Hf2FeSi2 (C2/m) by LDA => density of electronic states g(E) within roughly 0.4 eV on either side of the Fermi level 0.575 states/eV per atom
V4CaO10 (Pm, monoclinic), substitutional titanium impurity at the vanadium site (site 2 of 4), 1 in 8 by HSE => density of electronic states g(E) within roughly 0.4 eV on either side of the Fermi level 0.077 states/eV per atom, spin polarisation near the Fermi level 1.38 %, net spin magnetic moment per cell 0.724 Bohr magnetons, largest on-site spin moment 0.720 Bohr magnetons
Hf3Te2 (I4/mmm, tetragonal), substitutional gold impurity at the hafnium site (13-fold site), 1 in 15 by HSE12s => density of electronic states g(E) within roughly 0.4 eV on either side of the Fermi level 0.398 states/eV per atom
AlMoSr2O6 (Fm-3m, cubic), neutral strontium vacancy, 40-atom cell by GGA-PBEsol => density of electronic states g(E) within roughly 0.4 eV on either side of the Fermi level 0.321 states/eV per atom, spin polarisation near the Fermi level 25.32 %, net spin magnetic moment per cell 1.439 Bohr magnetons, largest on-site spin moment 0.208 Bohr magnetons